First-principles data

Compound, Case, Method, Remark, E_sol at the TS of the minimum-barrier hop (vs. bulk Sb) [eV]
an extra Sb atom in amorphous MoN, "relaxed from the largest voids, mean over sites", RPBE on r2SCAN geometries, "the same calculation in r2SCAN missed its lab check; a learned potential made the glass; some hops end in hardly any well; an estimate, as the glass settled further at some sites; single hops understate the barrier to diffusion", 4.30